Simulation summary

We ran r²SCAN+rVV10 on the reaction N2H4(g) → N2H3* + H* (dissociative adsorption; N2H3 goes to the Al atom and H to the N atom) at two bonded surface atoms (bare Al and bare N) on clean AlN(112̄0) surface (1.07 nm² cell) (remark: charges from the smooth valence density) and found that its Bader charge on the reacting Al atom in the transition state is 2.40 e and its Bader charge on the reacting H atom in the transition state is 0.47 e.

When a surface O atom (bonded to 2 Zn, and to Si of the adsorbate; 1.5 Å below the adsorbate-free surface's top heavy atom) beside reacted SiHCl3 (split into Cl2HSi (on O) and Cl (on Zn)) on fluorinated wurtzite ZnO(10-10), with 11.9 F per nm² (coverage 0.75 per nm²) is calculated with r²SCAN+rVV10 (remark: the surface is metastable, as it has a lower form; other products may be lower), the min. O-Zn bond distance is 1.93 Å, the longest O–Zn bond length is 1.99 Å and the length of the O-Si bond to the adsorbed species is 1.63 Å.

We ran r²SCAN ΔSCF on r²SCAN+rVV10 geometries on a surface Si atom (bonded to O and 2 N, and to C of the adsorbate; 2.0 Å below the adsorbate-free surface's top heavy atom) beside reacted CF2 (inserted into a surface Si-N bond) on amorphous Si₂N₂O surface bearing 1.7 NH₂, 3.4 OH and 3.4 NH nm⁻² (coverage 0.85 per nm²) (remark: its lab check passed, but had no case like this; one small patch, and a learned potential made the glass; the surface is metastable, as it has a lower form; other products may be lower) and found that its Si 2p3/2 BE (vs. E_vac of the adsorbate-free surface, one-point calibration to experiment) is 106.65 eV, its EB(Si 2p3/2) − EB(substrate Si 2p3/2) is -0.01 eV, its initial-state part of BE(Si 2p3/2) − BE(substrate Si 2p3/2) is -0.10 eV and its screening component of the substrate-referenced silicon 2p3/2 binding-energy shift is 0.09 eV.

When the reaction Al(SCH3)* + 2 F* → Al vacancy + AlF2(SCH3)(g) at a top Al atom (originally bonded to 3 O and 3 F) on α-Al₂O₃(0001) slab with a fluorinated surface holding 15.3 F per nm² (1.37 nm² cell) is calculated with rev-vdW-DF2//r²SCAN+rVV10 (remark: not checked against measurements), the energy change on desorption of the etch product is 3.13 eV.

When the band of the antisymmetric C-H stretch of CH3 bonded to C (mixed with the antisymmetric C-H stretch of CH2 bonded to C and Zn; the 2nd highest in wavenumber of 3 such; one mode per cell) at the reacting site after the step ZnEt2 → ZnEt* + Et* on bare Mo(110) (1.1 nm² cell) is calculated with r²SCAN+rVV10 (remark: such values missed their lab check in r2SCAN+rVV10; the product may have lower forms), the ν̃_harm is 3061 cm^-1, the band position with Morse anharmonic correction is 2929 cm^-1 and the harmonic freq. (deuterated, H → D) is 2264 cm^-1.

When the etch step (*N)2(*NH)Si(SH) + HF(g) + H2O(g) → (*N)2SiF(SH) + *NH2 + H2O(g) (HF breaking the Si-N back bond (to *NH), with H2O as the proton's relay) on β-Si₃N₄(0001) with surface group densities of 6.0 nm⁻² for NH₂ and 6.0 nm⁻² for NH (1.50 nm² cell) is calculated with HSE06-D3(BJ)//r²SCAN+rVV10 (remark: not checked against measurements; a proton is already shared or passed in the adsorbed state), the pre-reaction coadsorption energy of the two molecules (negative values indicate binding) is -1.26 eV.

We ran DD-r²SCAN on the vacancy–Si complex (V(O)–Si(Hf)) in ZrHfO₄ (Pc) (on the O site with 2 Hf + 1 Zr neighbours at a mean 2.11 Å, net spin 1 μB at charge +1 and 0 μB at charge 0, in a metastable form at charge +1) (remark: it has rearranged away from the named sites; one charge is never the lowest (negative U)) and found that its generalized coordinate change ΔQ, charge states +1/0 is 3.30 amu^½ Å and its largest atom displacement on changing charge state, +1/0 is 0.31 Å.

When WC (P6̄m2) (WC-type structure, under a constant hydrostatic pressure of 4 GPa, in tension along [2-1-10], other stresses relaxed, stress and strain counted from the hydrostatic state) is calculated with RPBE, the σ_true (tension, ε = 30%) is 58.9 GPa.

When interstitial Zn atom in the vicinity of the a-HfO₂/a-InGaZn₄O₇ interface (3.9 Å into the amorphous InGaZn4O7 from interface 2, bonded to 4 O at charge +2) is calculated with r2SCAN (remark: one site in one model; shallow levels aren't counted; the defect moves or rebonds away from this site), the q for E_VBM ≤ EF ≤ E_CBM in a-InGaZn₄O₇ is 2 e.

We ran transition-state theory on r²SCAN+rVV10 with PBEsol's prefactor on an isolated Ir adatom at the A step of stepped Pt(111) (square microfacet) (remark: this method missed its lab check on barriers; functionals disagree on its spin; the slab's magnetism may be an artefact) and found that its step-edge diffusion hop rate per path along the lower side of the step at 25 °C is 8.4e-06 s⁻¹, its step-edge diffusion hop rate per path along the lower side of the step at 100 °C is 0.029 s⁻¹, its step-edge diffusion hop rate per path along the lower side of the step at 250 °C is 320 s⁻¹ and its step-edge diffusion hop rate per path along the lower side of the step at 400 °C is 55000 s⁻¹.

When the band of the S-H stretch of weakly hydrogen-bonded SH2 bonded to Zn (the 3rd highest in wavenumber of 3 such; 2 modes per cell) at the reacting site before the step S-H* + SiMe3(NMe2) → S-SiMe3* + HNMe2 on H₂S/zb-ZnS(110) (one molecule per top-layer Zn, 1/3 dissociated into SH and H) (1.2 nm² cell) is calculated with PBEsol, the intensity-weighted mean harmonic frequency is 2179 cm^-1.

When the band of the W-C stretch of C bonded to O, Ru and W (mixed with the skeletal bend at C bonded to O and W; skeletal bend at W bonded to four C and four Ru; 2 modes per cell) at the reacting site after the step W(CO)5* → W(CO)4* + CO* (earlier: W(CO)6 dissociates at its bond to CO) on clean Ru(0001) (1.0 nm² cell) is calculated with rev-vdW-DF2 (remark: not checked against measurements; the product may have lower forms), the per-cell infrared absorption intensity for light polarized normal to the surface is 8.4 km/mol.